Calculated properties

compound; case; method; remark; result
reaction AlH2(dmap)* → AlH2* + dmap* on Al/Cu-terminated θ-CuAl2(101); dmap: 1-dimethylamino-2-propoxide; harmonic transition-state theory on RPBE//rev-vdW-DF2; "the barrier may be far too high, as the path may not begin at the reactant's lowest pose; DFT didn't follow the whole path"; "300 °C reverse rate constant per site at unit coverages, log10(k/s⁻¹) 8.8; log10 of the reactive sticking probability at 300 °C -8.8"
SiBr₂Cl₂* dissociation into SiBr₂Cl* + Cl* on ScSi(010) (Sc/Si termination, c < a < b setting); -; harmonic transition-state theory on rev-vdW-DF2; "this method missed its lab check on barriers; it probably has a faster way to split; only an estimate, as no saddle converged; a reactant or product has no intact minimum"; 300 °C reverse rate constant per site at unit coverages, log10(k/s⁻¹) -22.4
the reaction Ru(cymene)* → Ru(cyclo[C(C(CH3)2)CHCHC(CH3)CHCH])* + H* on Ru(10-11); cymene: p-cymene; harmonic transition-state theory on RPBE//rev-vdW-DF2; an adsorbate's ring lies on the surface, and has nearly left its metal; 300 °C reverse rate constant per site at unit coverages, log10(k/s⁻¹) 5.2
the reaction TaI* → Ta* + I* on Si-terminated TaSi2(10-12) precovered with 15.7 Si per nm²; 1.53 nm² cell; harmonic transition-state theory on RPBE//rev-vdW-DF2; "the surface itself rearranges; the layer rearranges into a lower form than its reference; an adsorbed state may be short-lived; counts from the reactant's rearranged layer; the top may be too high, as its layer is in a higher form than the reactant's; the layer is metastable"; 300 °C reverse rate constant per site at unit coverages, log10(k/s⁻¹) 11.9
the reaction SiH2I2* → SiHI2* + H* on Ni-terminated δ-Ni2Si(100) (axes b < a < c) precovered with 22.9 Ni per nm²; 1.05 nm² cell; harmonic transition-state theory on RPBE//rev-vdW-DF2; "an adsorbed state may be short-lived; the saddle is mainly another motion than the bond's breaking; further bonds break past the saddle"; 300 °C reverse rate constant per site at unit coverages, log10(k/s⁻¹) -3.8
conversion of surface-bound RhCl(PF₃)₂ and BH₂ into surface-bound Rh(PF₃)₂ and BH₂Cl on Rh(211); -; harmonic transition-state theory on optB88-vdW//rev-vdW-DF2; "the same calculation in rev-vdW-DF2 missed its lab check on barriers; the barrier may be far too high, as the path may not begin at the reactant's lowest pose; the path may not begin at the reactant's pose; no saddle, as the path falls straight to the products"; 300 °C reverse rate constant per site at unit coverages, log10(k/s⁻¹) 7.0
the reaction BH2OC(CH3)(CHC(CH3)(O))* → BHOC(CH3)(CHC(CH3)(O))* + H* on Ir(211); -; harmonic transition-state theory on optB88-vdW//rev-vdW-DF2; "the same calculation in rev-vdW-DF2 missed its lab check on barriers; the path may not begin at the reactant's pose; no saddle, as the path falls straight to the products"; "300 °C reverse rate constant per site at unit coverages, log10(k/s⁻¹) 6.1; log10 of the reactive sticking probability at 300 °C 0.0"
NiSi(010) surface step CHCHCHCHCCHCH(ad) → CHCHCCHCHCHC(ad) + H(ad) (Ni/Si-terminated, cell edges b < a < c); -; harmonic transition-state theory on RPBE//rev-vdW-DF2; the surface itself rearranges; 300 °C reverse rate constant per site at unit coverages, log10(k/s⁻¹) 1.3
reaction Hf(cyclo[CCHCHCHCH])CpCl2* → HfCpCl2* + cyclo[CCHCHCHCH]* on Si-terminated HfSi(210) (axes b < c < a); -; harmonic transition-state theory on optB88-vdW//rev-vdW-DF2; "the same calculation in rev-vdW-DF2 missed its lab check on barriers; no saddle was found on the path"; 300 °C reverse rate constant per site at unit coverages, log10(k/s⁻¹) 2.4
surface reaction Al(C₂H₅)₃(ads) + RuCl₄(ads) → Al(C₂H₅)₃Cl(ads) + RuCl₃(ads) on Al/Ru-terminated RuAl(110); -; harmonic transition-state theory on r2SCAN+rVV10//rev-vdW-DF2; "the same calculation in rev-vdW-DF2 missed its lab check on barriers; a bond is so stretched that an adsorbate may be little more than its pieces; close to its periodic image, so may depend on the cell's size; the path's real top is probably higher; only an estimate, as no saddle converged; the slab's lower magnetic state isn't used; further bonds break past the saddle"; 300 °C reverse rate constant per site at unit coverages, log10(k/s⁻¹) 6.0
surface reaction SiH₂I₂* → SiH₂I* + I* over IrSi(011), Si-terminated, axes b < a < c, with a preadsorbed Ir density of 19.1 per nm²; 1.57 nm² cell; harmonic transition-state theory on r2SCAN+rVV10//rev-vdW-DF2; "the same calculation in rev-vdW-DF2 missed its lab check on clean surfaces' barriers; the surface itself rearranges; an adsorbed state may be short-lived; the saddle is mainly another motion than the bond's breaking"; 300 °C reverse rate constant per site at unit coverages, log10(k/s⁻¹) -9.0
Ni(CH₂CHCH₂)(ad) → Ni(CH₂CHCH)(ad) + H(ad) on Al/Ni-terminated NiAl(110) precovered with Al(CH₃) at 6.4 × 10¹⁴ cm⁻²; 0.94 nm² cell; harmonic transition-state theory on optB88-vdW//rev-vdW-DF2; "the same calculation in rev-vdW-DF2 missed its lab check on clean surfaces' barriers; the layer rearranges into a higher form than its reference, and a lower one may exist; an adsorbed state may be short-lived"; 300 °C reverse rate constant per site at unit coverages, log10(k/s⁻¹) 9.8